First-principles data

With LDA, we obtain for quartz-type gallium orthophosphate (+2.4% biaxial strain in the (0001) plane, other dimensions held) a mean electron effective mass of 0.55 electron masses.
With r2SCAN, we obtain for TaVO5 in P2/m (on the lattice of TaNbO5) (remark: doubtful) a mean electron effective mass of 0.88 electron masses.
Calculations on GaAl2AsSb2 in Imm2, orthorhombic with r2SCAN yield a mean electron effective mass of 0.17 electron masses.
Calculations on AuLi2AsO4 in P-42m, tetragonal with r2SCAN yield a mean electron effective mass of 0.38 electron masses.
With GLLB-SC, we obtain for barium monoxide in P4/nmm, tetragonal a mean electron effective mass of 0.73 electron masses. When BaO (phase not stated) is measured, the electron mass is 0.86 m_e (500 to 700 K, polaron, Hall mobility).
With PBE, we obtain for Ba2ZrTiO6 in P4/mmm, tetragonal (-1% biaxial strain in the (110) plane) (remark: doubtful: the result may have an error that comes from the set-up or the analysis) a mean electron effective mass of 0.65 electron masses.
Calculations on ordered Ge1.5Si1.5N4 in Pm, monoclinic with PBE yield a mean electron effective mass of 0.37 electron masses.
Calculations on Zn2Ta2O7 in C2/m with PW91 yield a mean electron effective mass of 1.23 electron masses.